Compound	Space group	Case	Method	Mean atomic volume [Å³ per atom]
ordered CoGe$_{0.25}$Si$_{0.75}$	R3	uniaxial strain ε = +1.5% along [0001]	MACE-MPA-0 (machine-learned potential)	11.2